Formula; Space group; System; Method; Remark; Result
interstitial F in amorphous In-Ga-Zn oxide (In:Ga:Zn = 3:2:1); -; charge -1, as a fluoride ion, with F bonded to Ga at 2.04 Å, Zn at 2.22 Å, In at 2.26 Å; r²SCAN; a learned potential made the glass; "harmonic frequency of the defect's highest localized mode with the host clamped 346 1/cm; Bader charge on that F atom -0.80 e"
selenium–barium neutral-atom pair in isolation; -; lowest electronic state found, relative to the separated-atom limit; scalar-relativistic ωB97M-V; not checked against measurements; "interaction potential at an internuclear distance of 1.3 Å 74.51 eV; interaction potential at an internuclear distance of 1.4 Å 50.83 eV; interaction potential at an internuclear distance of 1.5 Å 34.10 eV; interaction potential at an internuclear distance of 1.6 Å 22.58 eV; interaction potential at an internuclear distance of 1.8 Å 8.885 eV; interaction potential at an internuclear distance of 2 Å 1.873 eV"
InGaZnO4 in the amorphous phase; -; "In atom (bonded to 5 O; to 6 O without the defect; 2.94 Å from the defect) at interstitial H (charge -1; as a hydroxyl; nearest metals Ga at 2.2 Å, Zn at 2.4 Å, Ga at 2.4 Å, In at 2.9 Å and Ga at 3.0 Å)"; r²SCAN; "such values missed their lab check, which had only other elements; a learned potential made the glass; metals trap two of the electrons, and in HSE06 such forms are almost never as stable as charge +1; includes a lasting rearrangement of the glass"; "C_Q(¹¹⁵In) -186 MHz; asymmetry η_Q of the quadrupole coupling tensor 0.45"
zinc-blende InP; F-43m; Sn migration by the vacancy mechanism, path: the lowest for long-range travel, on In's site, paired with a vacancy of In, charge -2; r²SCAN; "it may have changed its form; this method missed its lab check"; E_m at +2% biaxial (001) in-plane strain, most favourable orientation 1.806 eV
atomic O adsorbed on Si0.5Ge0.5(100)-(2×1), with one Cl on each dimer atom; -; 0.82 adsorbates per nm²; r²SCAN+rVV10; "not checked against measurements; one random arrangement of the alloy; a bond of the surface opens"; "adsorption energy, negative when adsorption is favourable -6.55 eV; adsorption energy per half O2 molecule consumed, free O2 as reference -3.71 eV"
non-crystalline In–Ga–Zn oxide with [In]:[Ga]:[Zn] = 3:1:2; -; O atom (bonded to 2 In and 1 Zn at 1.96 to 2.07 Å), quenched sample no. 4, free of defects; LAK on r²SCAN geometries; "such values missed their lab check; a learned potential made the glass"; ¹⁷O quadrupole coupling constant (C_Q) -3.92 MHz
RuCl(NH2) + Cl⁺ + 2e⁻ channel in the electron ionization of gas-phase RuCl2(NH2); -; -; r²SCAN-D4//ωB97X-D3(BJ); not checked against measurements; E_th (thermochemical, 0 K) 16.34 eV
gas-phase EI fragmentation pathway GaO(OH) + e⁻ → [GaO]⁺ + OH + 2e⁻; -; -; PBE0-D3(BJ)//ωB97X-D3(BJ); not checked against measurements; E_th (thermochemical, 0 K) 13.38 eV